Cu9Mg8Fe3Sb4O27 (P-62m)
functional: r²SCAN+U
noncollinear stabilization energy relative to the most stable collinear configuration: 22.4 meV per magnetic atom
energy gain of noncollinear order at fixed geometry: 25.6 meV per magnetic atom
energy gain of noncoplanar order over the lowest coplanar or collinear state: 0.0 meV per magnetic atom
E(trial's own order) − E(lowest order found, collinear or not): 22.4 meV per magnetic atom
spin-spin angle θij of the nearest noncollinear pair: 120 degrees
net moment per magnetic atom from an unconstrained noncollinear calculation: 0.00 μ_B

MgNi5As4 (P42mc)
functional: r²SCAN+rVV10
average volume per atom: 13.9 A^3/atom

Ru3Te5 (Cmc2_1)
functional: PET-MAD, harmonic, on a structure that the potential relaxed and DFT didn't
lowest zone-center optical phonon frequency (MLIP, imaginary shown as negative): 47 cm^-1
highest Γ-point phonon frequency without LO-TO splitting (machine-learning potential): 240 cm^-1
MLIP-predicted frequency of the softest cell-doubling mode (negative for an unstable mode): 24 cm^-1
most negative phonon frequency (MLIP, 0 if no imaginary modes): 0 cm^-1
upper limit of the phonon spectrum predicted by an ML potential: 242 cm^-1
mean phonon frequency ⟨ω⟩ (MLIP): 152 cm^-1

brookite TiO2 (Pbca)
functional: DFT-r2SCAN
ΔHf: -3.32 eV per atom
lab value: formation enthalpy = -941.8 kJ/mol (brookite, 298 K)

BiNi2AlO6 (P21)
functional: r²SCAN+U+rVV10
ΔHf: -1.66 eV per atom

Pd3Te (I-4)
functional: the RPA on a reaction (on r²SCAN's orbitals)
energy released on reaction with solid S (RPA): 0.76 eV per S atom

La3NbS5 (Cm)
functional: r²SCAN+rVV10
average volume per atom: 22.8 A^3/atom

SrAg2Bi4 (P-3m1)
functional: DFT-r2SCAN
ΔHf: -0.17 eV per atom

LaAg3Sc2O6 (P63/mcm)
functional: DFT-r2SCAN
theoretical density: 5.79 g cm⁻³
energy above the lowest-energy combination of other phases: 53 meV per atom
atomisation energy per atom: 5.54 eV per atom

SrCa2LaNiFeNb2O12 (Cc)
functional: DFT-r2SCAN
compression modulus: 145 GPa

W3SiN6 (P63/mcm)
functional: DFT-r2SCAN
theoretical density: 10.52 g cm⁻³
energy above the lowest-energy combination of other phases: 291 meV per atom
atomisation energy per atom: 6.18 eV per atom
DOS at EF: 0.11 per eV per atom

YCr2Se4 (I4_1/amd)
functional: DFT-r2SCAN
net spin moment: 1.00 μB per atom

CuIrO3 (P-1)
functional: DFT-r2SCAN
net spin moment: 0.00 μB per atom

Mg2WSe5 (Pnnm)
functional: r²SCAN+rVV10
net spin moment: 0.00 μB per atom

K2SiC23N(PF6)F6 (Pm)
functional: r²SCAN+rVV10
average volume per atom: 11.9 A^3/atom

Co4H (Pm-3m), (221) surface
functional: DFT-r2SCAN
work function: 4.64 eV

Ga2MoO6 (Pbcn)
functional: DFT-r2SCAN
calculated energy gap: 2.47 eV

Na2HgZnAs2 (P2_1/m), start: HSE06
functional: G0W0@HSE06 with spin-orbit coupling
energy margin of the class assignment at the G0W0 level: 0.05 eV
E_inv (G0W0, negative for inverted bands): -0.05 eV
persistent inversion energy in the single-shot GW approximation: -0.05 eV

RaTiF6 (F-43m)
functional: DFT-PBEsol
net spin moment: 0.00 μB per atom

Ca8FeBi3ON2 (P4/mmm)
functional: r²SCAN+rVV10
theoretical density: 5.24 g cm⁻³
energy above the lowest-energy combination of other phases: 87 meV per atom
atomisation energy per atom: 4.16 eV per atom
DOS at EF: 0.12 per eV per atom

FeAuSi2 (P4/mmm)
functional: DFT-r2SCAN
average volume per atom: 13.7 A^3/atom

ZnGaAlSe4 (I-4)
functional: DFT-HSE06
calculated energy gap: 2.80 eV

Ru2B3 (P6_3/mmc)
functional: revTPSS
ΔHf: -0.35 eV per atom

La3Co4Ge4 (I4/mmm)
functional: DFT-r2SCAN
largest atomic magnetic moment: 1.26 μ_B
μ0M: 0.00 T
absolute spin polarisation at the Fermi level: 0.00 %
lowest energy among non-FM spin configurations, referenced to FM: -27 meV per magnetic atom

MnTa19Nb4S16 (Pm)
functional: DFT (LDA)
net spin moment: 0.00 μB per atom

CoRhIr2 (P4mm)
functional: DFT-r2SCAN
average volume per atom: 13.3 A^3/atom

SmRu2Si2 (I4/mmm), NM calculation
functional: DFT-r2SCAN
average volume per atom: 16.9 A^3/atom

Ga3P4 (Cm)
functional: r²SCAN+rVV10
calculated energy gap: 0.21 eV

HfInBiSe (Cm)
functional: r²SCAN+rVV10
ΔHf: -0.65 eV per atom

TiAlAs2 (P3m1)
functional: r²SCAN+rVV10
ΔHf: -0.77 eV per atom

Ge5Se4S (Cm)
functional: r²SCAN+rVV10
average volume per atom: 22.5 A^3/atom

HfO(C2O4) (C2/c)
functional: r²SCAN+rVV10
average volume per atom: 17.1 A^3/atom